scalar-relativistic Hartree-Fock gives an isolated Mg⁰–Ta⁰ atom pair (lowest electronic state found, relative to the separated-atom limit) (remark: not checked against measurements; lacks spin-orbit coupling, which matters here) an interaction energy at a separation of 2.6 Å of 0.291 eV. scalar-relativistic ωB97M-V gives an isolated pair of neutral Ba atoms (lowest electronic state found, relative to the separate atoms) (remark: not checked against measurements) an interaction energy at a separation of 0.8 Å of 813.3 eV, an interaction energy at a separation of 0.9 Å of 526.5 eV, an interaction energy at a separation of 1 Å of 353.7 eV, an interaction energy at a separation of 1.1 Å of 247.7 eV, an interaction energy at a separation of 1.2 Å of 178.2 eV and an interaction energy at a separation of 1.3 Å of 129.8 eV. scalar-relativistic MP2 predicts that an isolated C⁰–W⁰ atom pair (lowest electronic state found, relative to the separated-atom limit) (remark: not checked against measurements) has an interaction energy at a separation of 0.2 Å of 7054.5 eV, an interaction energy at a separation of 0.25 Å of 4295.4 eV, an interaction energy at a separation of 0.3 Å of 2799.7 eV, an interaction energy at a separation of 0.35 Å of 1888.7 eV, an interaction energy at a separation of 0.4 Å of 1304.9 eV and an interaction energy at a separation of 0.45 Å of 925.0 eV. scalar-relativistic CCSD(T) predicts that an isolated B⁰–Te⁰ atom pair (lowest electronic state found, relative to the separated-atom limit) (remark: not checked against measurements) has an interaction energy at a separation of 0.15 Å of 8599.6 eV, an interaction energy at a separation of 0.2 Å of 5053.5 eV, an interaction energy at a separation of 0.25 Å of 3167.3 eV, an interaction energy at a separation of 0.3 Å of 2085.8 eV, an interaction energy at a separation of 0.35 Å of 1443.5 eV and an interaction energy at a separation of 0.4 Å of 1042.1 eV. scalar-relativistic LDA gives an isolated He⁰–Fe⁰ atom pair (lowest electronic state found, relative to the separated-atom limit) (remark: not checked against measurements) an interaction energy at a separation of 2 Å of 0.188 eV, an interaction energy at a separation of 2.2 Å of 0.115 eV, an interaction energy at a separation of 2.4 Å of 0.064 eV, an interaction energy at a separation of 2.6 Å of 0.036 eV, an interaction energy at a separation of 2.8 Å of 0.015 eV and an interaction energy at a separation of 3 Å of 0.003 eV. scalar-relativistic Hartree-Fock predicts that an isolated H⁰–Bi⁰ atom pair (lowest electronic state found, relative to the separated-atom limit) (remark: not checked against measurements; lacks spin-orbit coupling, which matters here) has an interaction energy at a separation of 0.5 Å of 152.8 eV, an interaction energy at a separation of 0.6 Å of 88.52 eV, an interaction energy at a separation of 0.7 Å of 54.02 eV, an interaction energy at a separation of 0.8 Å of 33.84 eV, an interaction energy at a separation of 0.9 Å of 21.21 eV and an interaction energy at a separation of 1 Å of 13.00 eV. scalar-relativistic MP2 predicts that an isolated Te⁰–Cs⁰ atom pair (lowest electronic state found, relative to the separated-atom limit) (remark: not checked against measurements) has an interaction energy at a separation of 2.4 Å of 0.756 eV, an interaction energy at a separation of 2.6 Å of -0.809 eV and an interaction energy at a separation of 2.8 Å of -1.604 eV. scalar-relativistic MP2 predicts that an isolated pair of neutral Al and Se atoms (lowest electronic state found, relative to the separate atoms) (remark: not checked against measurements) has an interaction energy at a separation of 1.2 Å of 33.09 eV, an interaction energy at a separation of 1.3 Å of 21.19 eV, an interaction energy at a separation of 1.4 Å of 12.67 eV, an interaction energy at a separation of 1.5 Å of 6.651 eV, an interaction energy at a separation of 1.6 Å of 2.513 eV and an interaction energy at a separation of 1.8 Å of -1.993 eV. scalar-relativistic r²SCAN predicts that an isolated pair of neutral Ne and Bi atoms (lowest electronic state found, relative to the separate atoms) (remark: not checked against measurements; lacks spin-orbit coupling, which matters here) has an interaction energy at a separation of 0.9 Å of 173.7 eV, an interaction energy at a separation of 1 Å of 111.9 eV, an interaction energy at a separation of 1.1 Å of 71.57 eV, an interaction energy at a separation of 1.2 Å of 46.06 eV, an interaction energy at a separation of 1.3 Å of 29.99 eV and an interaction energy at a separation of 1.4 Å of 19.84 eV. scalar-relativistic LDA gives an isolated pair of neutral Ne and S atoms (lowest electronic state found, relative to the separate atoms) (remark: not checked against measurements) an interaction energy at a separation of 0.1 Å of 11819.4 eV, an interaction energy at a separation of 0.125 Å of 8295.4 eV, an interaction energy at a separation of 0.15 Å of 6121.5 eV, an interaction energy at a separation of 0.2 Å of 3621.7 eV, an interaction energy at a separation of 0.25 Å of 2281.2 eV and an interaction energy at a separation of 0.3 Å of 1510.7 eV. scalar-relativistic r²SCAN gives an isolated Li⁰–Ne⁰ atom pair (lowest electronic state found, relative to the separated-atom limit) (remark: not checked against measurements) an interaction energy at a separation of 0.25 Å of 483.5 eV, an interaction energy at a separation of 0.3 Å of 326.5 eV, an interaction energy at a separation of 0.35 Å of 233.1 eV, an interaction energy at a separation of 0.4 Å of 175.3 eV, an interaction energy at a separation of 0.45 Å of 137.8 eV and an interaction energy at a separation of 0.5 Å of 111.2 eV. scalar-relativistic MP2 gives an isolated Cd⁰–Te⁰ atom pair (lowest electronic state found, relative to the separated-atom limit) (remark: not checked against measurements) an interaction energy at a separation of 2.6 Å of -0.653 eV. scalar-relativistic r²SCAN gives an isolated Na⁰–P⁰ atom pair (lowest electronic state found, relative to the separated-atom limit) (remark: not checked against measurements) an interaction energy at a separation of 0.1 Å of 12194.7 eV, an interaction energy at a separation of 0.125 Å of 8563.0 eV, an interaction energy at a separation of 0.15 Å of 6321.3 eV, an interaction energy at a separation of 0.2 Å of 3740.8 eV, an interaction energy at a separation of 0.25 Å of 2358.0 eV and an interaction energy at a separation of 0.3 Å of 1564.6 eV. scalar-relativistic MP2 gives an isolated pair of neutral B and Mg atoms (lowest electronic state found, relative to the separate atoms) (remark: not checked against measurements) an interaction energy at a separation of 0.3 Å of 692.1 eV, an interaction energy at a separation of 0.35 Å of 497.3 eV, an interaction energy at a separation of 0.4 Å of 361.0 eV, an interaction energy at a separation of 0.45 Å of 264.8 eV, an interaction energy at a separation of 0.5 Å of 196.8 eV and an interaction energy at a separation of 0.6 Å of 113.6 eV. scalar-relativistic ωB97M-V gives an isolated pair of neutral Mg and Co atoms (lowest electronic state found, relative to the separate atoms) (remark: not checked against measurements) an interaction energy at a separation of 0.15 Å of 10956.3 eV, an interaction energy at a separation of 0.2 Å of 6250.0 eV, an interaction energy at a separation of 0.25 Å of 3968.3 eV, an interaction energy at a separation of 0.3 Å of 2644.2 eV, an interaction energy at a separation of 0.35 Å of 1776.6 eV and an interaction energy at a separation of 0.4 Å of 1228.9 eV. scalar-relativistic CCSD(T) gives an isolated I⁰–Bi⁰ atom pair (lowest electronic state found, relative to the separated-atom limit) (remark: not checked against measurements) an interaction energy at a separation of 0.8 Å of 981.7 eV, an interaction energy at a separation of 0.9 Å of 621.4 eV, an interaction energy at a separation of 1 Å of 396.7 eV and an interaction energy at a separation of 1.1 Å of 256.9 eV.